Calculated properties

PET-OMAD-S (machine-learned potential) run on Mg2Ge4S3Se3 in Cm finished: formation energy from the elements = -0.59 eV/atom
vdW-DF3-opt1 run on LaAgPt2Zn2 in Cccm finished: formation energy from the elements = -0.62 eV/atom
r2SCAN meta-GGA run on CsRbBr2 in R-3m finished: formation energy from the elements = -2.10 eV/atom
PET-OMat-S (machine-learned potential) run on ZrMnCoGe in F-43m finished: formation energy from the elements = -0.30 eV/atom
optB88-vdW run on CuPtSn8 in C222 (remark: doubtful: it includes the strain energy of another functional's geometry) finished: formation energy from the elements = -0.11 eV/atom
AM05 run on HfRhPt in Imm2 finished: formation energy from the elements = -0.78 eV/atom
SCAN run on SnSi4C in Imm2 (remark: doubtful: it includes the strain energy of another functional's geometry) finished: formation energy from the elements = 0.38 eV/atom
HSE06 hybrid DFT run on Li2RuZnC6N6 in Fm-3m finished: formation energy from the elements = 0.05 eV/atom
DFT (PBEsol) run on CaPd2Ag4 in I4/mmm finished: formation energy from the elements = -0.22 eV/atom
PET-OMAD-S (machine-learned potential) run on Si2GeSn in P3m1 finished: formation energy from the elements = 0.10 eV/atom
r2SCAN meta-GGA run on trilithium niobate (Li3NbO4) in I-42m finished: formation energy from the elements = -2.58 eV/atom
PET-OMAD-S (machine-learned potential) run on PbCdSTe in R3m finished: formation energy from the elements = -0.35 eV/atom
DFT (PBEsol) run on Pd2Au7 in P-31m finished: formation energy from the elements = -0.06 eV/atom
MACE-MPA-0 (machine-learned potential) run on Zn3IrAu2 in P4/mmm finished: formation energy from the elements = -0.20 eV/atom
PET-OMAD-S+D3(BJ) (machine-learned potential) run on SnSi3S4Te4 in P1 finished: formation energy from the elements = -0.31 eV/atom
SOGGA run on KNa2Au3SbP in R3m finished: formation energy from the elements = -0.35 eV/atom
HSE06 hybrid DFT run on CaGeF6 in R-3 finished: formation energy from the elements = -3.20 eV/atom
mBEEF run on ZrTiMoN3 in P312 finished: formation energy from the elements = -1.14 eV/atom
vdW-DF2 run on tetragonal LaVO4 in I41/amd finished: formation energy from the elements = -3.45 eV/atom
MACE-MPA-0 (machine-learned potential) run on KNbS3 in R-3 finished: formation energy from the elements = -1.03 eV/atom
HSE06 hybrid DFT run on Sr2PtAuZn2Si4 in C222 finished: formation energy from the elements = -0.54 eV/atom
PET-OMat-S (machine-learned potential) run on Pb2Si3 in C2/m finished: formation energy from the elements = 0.34 eV/atom
PET-MAD-S 1.6 (machine-learned potential) run on Ga5Sb3Te3 in Pmm2 finished: formation energy from the elements = -0.31 eV/atom
HSE06 hybrid DFT run on Zr2SiP3 in P-4m2 (remark: doubtful: it includes the strain energy of another functional's geometry) finished: formation energy from the elements = -1.02 eV/atom
r2SCAN+SOC run on Y6Sb3Te2Se in C2/m finished: formation energy from the elements = -1.59 eV/atom
HSE06 hybrid DFT run on Sr2AlNbO6 in I4/m (remark: doubtful) finished: formation energy from the elements = -3.15 eV/atom
TM run on Pb3SnSe4 in Cmmm finished: formation energy from the elements = -0.53 eV/atom
r2SCAN meta-GGA run on Zr6CuAg in Pm-3 finished: formation energy from the elements = 0.00 eV/atom
r2SCAN meta-GGA run on MgY3O in Pm-3m finished: formation energy from the elements = -1.35 eV/atom
HSE06 hybrid DFT run on ZrTa3Ga2 in Fmm2 finished: formation energy from the elements = -0.38 eV/atom
HSE06 hybrid DFT run on InGaPSb in Pmm2 finished: formation energy from the elements = -0.24 eV/atom
r2SCAN-L run on CdMg5S5Se in P3m1 finished: formation energy from the elements = -1.42 eV/atom